Computed values

Calculations on SnNa2TeO6 (space group P6_322, #182) with r²SCAN+rVV10 yield an enthalpy of formation of -1.73 eV atom⁻¹.